First-principles data

With PBEsol+U+SOC, we obtain for VInSbF6 in P3 (+2% isotropic strain within the (0001) plane) a total magnetic moment per atom of 0.33 Bohr magnetons per atom.
Calculations on VCo3Al2 in P4/mmm (on the lattice of ZrCo3Al2) with r2SCAN yield a total magnetic moment per atom of 0.42 Bohr magnetons per atom.
Calculations on Mn3PtC in P-4m2 with PBEsol yield a total magnetic moment per atom of 0.00 Bohr magnetons per atom.
With rSCAN, we obtain for Sr2ScRuO6 in Fm-3m (lattice parameters set to Ba2ScRuO6 values) a total magnetic moment per atom of 0.30 Bohr magnetons per atom.
Calculations on BaIr in R-3m (under 6 GPa) with r2SCAN+D3(BJ) (remark: doubtful) yield a total magnetic moment per atom of 0.00 Bohr magnetons per atom.
With r2SCAN+rVV10, we obtain for Co4Ti3Al in Im-3m (on the lattice of Co4Ti3Fe) a total magnetic moment per atom of 0.36 Bohr magnetons per atom.
With r2SCAN, we obtain for Fe3Al in Fm-3m a total magnetic moment per atom of 1.87 Bohr magnetons per atom. When it is measured, the saturation moment per atom is 1.3 μB.
With r2SCAN+SOC, we obtain for NaDyS2 in R-3m a total magnetic moment per atom of 1.24 Bohr magnetons per atom.
Calculations on MoFeCoSi in F-43m with BEEF-vdW yield a total magnetic moment per atom of 0.69 Bohr magnetons per atom.
With r2SCAN+rVV10, we obtain for Nb2MoCo in P4/mmm (+2.4% [001] uniaxial strain) a total magnetic moment per atom of 0.34 Bohr magnetons per atom.
With PBEsol+SOC, we obtain for LaBiRuAlO6 in R3 (under 6 GPa) a total magnetic moment per atom of 0.10 Bohr magnetons per atom.
With r2SCAN, we obtain for Ti2PdAg in Fm-3m a total magnetic moment per atom of 0.63 Bohr magnetons per atom.